Simulation summary

With r2SCAN+rVV10, we obtain for NdPrTl2S4 [P2/m] an electron mass (along a) of 0.66 m_e, an electron mass (along b) of 0.68 m_e and an electron mass (normal to the ab plane) of 5.3 m_e.
Calculations on LiGdO2 [Pnma] with r2SCAN shifted to the HSE06 gap yield a refractive index at 589 nm (along a) of 1.91, a refractive index at 589 nm (along b) of 1.95 and a refractive index at 589 nm (along c) of 1.87.
Calculations on UAcCeS6 [P-31c] with r2SCAN+rVV10 yield a volume of 29 Å³/atom.
With r2SCAN+SOC, we obtain for CoFeNbTi [F-43m] a spin magnetisation of 0.38 T.
Calculations on Hg2BrF3 [C2/m] with r2SCAN+rVV10 yield an electron mass (at 10° from a) of 0.23 m_e, an electron mass (at 10° from the normal to the ab plane) of 0.35 m_e and an electron mass (along b) of 0.44 m_e.
Calculations on Zn2BaGeSi [I4mm] with DFT-r2SCAN yield a quadrupole coupling size (Zn) of 5.49 MHz, a highest NQR line (Zn) of 1.48 MHz, a field gradient Vzz (Ge) of 6.79 ×10²¹ V/m², a field gradient's asymmetry (Ge) of 0.00, a quadrupole coupling size (Ge) of 32.2 MHz and a highest NQR line (Ge) of 5.36 MHz.
With DFT-r2SCAN, we obtain for SnPd4SrP2 [P4/mmm] a nearest neighbours (P–P) of 2.28 Å, a nearest neighbours (Pd–P) of 2.46 Å, a nearest neighbours (Pd–Sn) of 2.69 Å and a nearest neighbours (Sr–Pd) of 3.18 Å.
With DFT-r2SCAN, we obtain for monoclinic caesium hydrogen sulfate a bulk modulus of 18 GPa.
With DFT-r2SCAN, we obtain for Rh3WTi4 [P4/mmm] (remark: metallic, and in good metals electrons carry most of the heat) a bulk over shear modulus of 4.29, a longitudinal sound speed of 5.29 km/s, a transverse sound speed of 2.23 km/s, a mean sound speed of 2.52 km/s, a Debye temperature of 305 K and a minimum lattice thermal conductivity of 0.89 W/(m K).
Calculations on Sc7BBr12 [R-3] with DFT-HSE06 yield a calculated least direct gap of 0.85 eV.
With DFT-HSE06, we obtain for Mn4ZnCu3O12 [Im-3] a calculated least direct gap of 1.99 eV.
With r2SCAN+U, we obtain for Mn6Mg4TlO15 [R32] an electrons per atom (filled shells, O 2p) of 5.1 and a band centre from the valence band top (filled shells, O 2p) of -3.50 eV.